DFT results

* InAl3Sc6N10 in Amm2: DFT (PBE) (remark: doubtful: the cell and its end members may not have kept one structure) energy of mixing from Sc3In2N5 and Sc3Al2N5 in the I4/mmm structure 13.17 meV/atom